Calculated properties

- gaseous P4, name: tetraphosphorus: ωB97X-D3(BJ) Hirshfeld (stockholder) charge of each P atom 0.00 e
- gaseous P2, name: diphosphorus: ωB97X-D3(BJ) Hirshfeld (stockholder) charge of each P atom 0.00 e